Within r2SCAN meta-GGA, Al2FeNi (P4/mmm, #123) is found to have a compression modulus of 140 GPa.
Within r2SCAN meta-GGA, AgO6Y3 (P-1, #2) is found to have a compression modulus of 149 GPa.
Cu7K2O12Sn2 (C2/m, #12) was studied in r2SCAN+U+rVV10, where its compression modulus equals 60 GPa.
GaGeNaSe4 (I-4, #82) was studied in r2SCAN+rVV10, where its compression modulus equals 24 GPa.
Cr5F30Li4 (P-1, #2) was studied in r2SCAN+U+rVV10, where its compression modulus equals 24 GPa.
Sc2GeTe4 (R-3m) was studied in r2SCAN+rVV10, where its compression modulus equals 34 GPa.
Ag2CaO4Zr (P2/c, #13) was studied in r2SCAN meta-GGA, where its compression modulus equals 107 GPa.
CsHHf20Te8 (Pm, #6) was studied in r2SCAN+rVV10, where its compression modulus equals 36 GPa.
N4O4Ti6Tl (Pmmn, #59) was studied in r2SCAN meta-GGA, where its compression modulus equals 120 GPa.
Within r2SCAN meta-GGA, LaAlGe3O9 (R-3) is found to have a compression modulus of 164 GPa.
In2KLaPb2 (I4/mmm, #139) was studied in r2SCAN+rVV10, where its compression modulus equals 39 GPa.
BiCu6Mg4O12Sb (P-31m, #162) was studied in r2SCAN+rVV10, where its compression modulus equals 126 GPa.
Al3C4ScSi (P3m1, #156) was studied in r2SCAN meta-GGA, where its compression modulus equals 181 GPa.
Cs2NdTbTe4 (Pmma, #51) was studied in r2SCAN meta-GGA, where its compression modulus equals 28 GPa.
As6KTe2Th3Y4 (P2/m, #10) was studied in r2SCAN meta-GGA, where its compression modulus equals 67 GPa.
LaAsS (Pnma) was studied in r2SCAN+rVV10, where its compression modulus equals 79 GPa.
hexagonal Laves phase Ir3Mg2Si was studied in r2SCAN meta-GGA, where its compression modulus equals 192 GPa.
Within r2SCAN meta-GGA, Hf7N16Sc8W (R-3m, #166) is found to have a compression modulus of 248 GPa.
Within r2SCAN meta-GGA, Al4LaMoNb (I-4m2, #119) is found to have a compression modulus of 120 GPa.
Bi2GeO8Te (P2/c, #13) was studied in r2SCAN meta-GGA, where its compression modulus equals 118 GPa.
parawollastonite (CaSiO3) (P21/c) was studied in r2SCAN meta-GGA, where its compression modulus equals 103 GPa. Measurements on CaSiO3 (perovskite, Pm-3m) find a bulk modulus of 232 GPa (X-ray diffraction compression).
Within r2SCAN meta-GGA, BaS14Sc12 (P4/mmm, #123) is found to have a compression modulus of 83 GPa.
Within r2SCAN+rVV10, BaGeLa2Se2 (P-3m1, #164) is found to have a compression modulus of 55 GPa.
YPd (Cmcm) was studied in r2SCAN meta-GGA, where its compression modulus equals 89 GPa.
AlCa2LiMg12Ni4O20 (P-1, #2) was studied in r2SCAN+U+rVV10, where its compression modulus equals 169 GPa.
HfPt2CdAs2 (I-42d) was studied in r2SCAN meta-GGA, where its compression modulus equals 129 GPa.
Mg3O16RuW4 (P-1, #2) was studied in r2SCAN+U, where its compression modulus equals 162 GPa.
Au3K2Pt (R-3m, #166) was studied in r2SCAN meta-GGA, where its compression modulus equals 78 GPa.
Within r2SCAN meta-GGA, Ti4ON3 (R-3m) is found to have a compression modulus of 272 GPa.
NdO4Pa (Fd-3m, #227) was studied in r2SCAN meta-GGA, where its compression modulus equals 197 GPa.
Within r2SCAN+rVV10, rock-salt SnTe is found to have a compression modulus of 47 GPa. Measurements on it find a bulk modulus of 44.7 GPa (cubic, single crystal, 150 K, from single-crystal elastic constants).
Within r2SCAN meta-GGA, AlMnZr (Cmcm, #63) is found to have a compression modulus of 103 GPa.